Calculated properties

Cleavage along a (100) plane doped with Bi at Si sites in Si (#227) (1.69 Bi atoms/nm² (1 per 4 primitive surface cells), charge-neutral supercell, cleaved between atomic layers 1.36 Å apart) was studied in PBEsol on rescaled r²SCAN geometries (remark: not checked against measurements; may be of another magnetic state), where its change in unrelaxed cleavage energy per Bi atom with respect to the pristine crystal equals -3.20 eV, its peak cohesive stress in unrelaxed cleavage, approximated by the stress at r2SCAN's peak-stress opening equals 25.9 GPa and its relative change in peak traction compared with the pure crystal, estimated at the r2SCAN peak opening equals -13.9 %.